Simulation summary

* amorphous Al2O3 bearing 7.2 OH groups per square nanometer, surface O atom (bonded to 2 Al; accepting an H bond from O; 2.5 Å below the surface's top heavy atom): r²SCAN+rVV10 (remark: one small patch, and a learned potential made the glass; the surface is metastable, as it has a lower form) smallest bonded O–Al distance 1.73 angstrom, O-Al bond length (max) 1.74 angstrom, r(H···A) as hydrogen-bond acceptor from O–H 1.47 angstrom